Calculations on CaPbHfTiO6 (P-42c) with MACE-MPA-0 (machine-learned potential) yield a formation energy per atom of -2.97 eV atom⁻¹.

Calculations on a nanosheet of BiSb3Se2Te4 (-0.8% in-plane uniaxial strain perpendicular to the shortest lattice vector) with r2SCAN+rVV10 yield an ionisation energy of 5.11 eV.

Calculations on AuInF4 (Cmmm) with r2SCAN+D3(BJ) yield a formation energy per atom of -1.86 eV atom⁻¹.

With LDA, we obtain for HfZrVSe6 (P3m1) an electronic density of states near the Fermi level (within about 0.2 eV) of 0.340 states/eV per atom, a spin polarization ratio near the Fermi energy of 52.57 % and a maximum spin magnetic moment on a single atom of 1.122 μB.

With PBEsol, we obtain for Ni2Al5 (I4/mmm) an electronic density of states near the Fermi level (within about 0.2 eV) of 0.331 states/eV per atom.

With WC, we obtain for SrPbZr2O6 (I-42m) a formation energy per atom of -3.07 eV atom⁻¹.

With MACE-MPA-0 (machine-learned potential), we obtain for TaVO4 (Cmmm) (+0.8% (001) biaxial strain) an atomic volume of 11.7 Å³/atom.

With rigid-ion Morse (force field), we obtain for MgZnO2 (P3m1) a relative energy E_rel (reference: P4mm structure) of 94.37 meV atom⁻¹.